Calculations on layer of B adatoms on the (110) surface of W (periodic surface cell of 1.14 square nanometres) with rev-vdW-DF2 (remark: lies above a mixture of thinner and denser layers in rev-vdW-DF2) yield a work function (2.6 per nm²) of 5.21 eV, a mean Bader charge per adsorbate (2.6 per nm²) of -0.52 e, a work function (10.5 per nm²) of 5.46 eV, a mean Bader charge per adsorbate (10.5 per nm²) of -0.41 e, a work function (14.1 per nm²) of 5.64 eV and a mean Bader charge per adsorbate (14.1 per nm²) of -0.35 e.
With RPBE on rescaled r2SCAN geometries, we obtain for a free-standing 2.95 nm thick (110) film of RuAl (space group Pm-3m) (14 atomic layers, with 7.9 O atoms/nm² adsorbed in an ordered layer on the top face) (remark: this method missed its lab check on elements' work functions) a work function (mean of the top and bottom faces) of 5.09 eV.
With rev-vdW-DF2, we obtain for an adlayer of CHC on Rh(211) (1.07 nm² cell) (remark: the surface itself rearranges) a work function (8.4 per nm²) of 3.93 eV, a mean Bader charge per adsorbate (8.4 per nm²) of -0.45 e, a work function (9.4 per nm²) of 3.96 eV, a mean Bader charge per adsorbate (9.4 per nm²) of -0.44 e, a work function (11.2 per nm²) of 4.52 eV and a mean Bader charge per adsorbate (11.2 per nm²) of -0.39 e.
With rev-vdW-DF2, we obtain for an adlayer of atomic H on Mo(110) (1.12 nm² cell) a work function (0.9 per nm²) of 4.84 eV, a mean Bader charge per adsorbate (0.9 per nm²) of -0.46 e, a work function (2.7 per nm²) of 4.84 eV, a mean Bader charge per adsorbate (2.7 per nm²) of -0.46 e, a work function (5.3 per nm²) of 4.86 eV and a mean Bader charge per adsorbate (5.3 per nm²) of -0.45 e.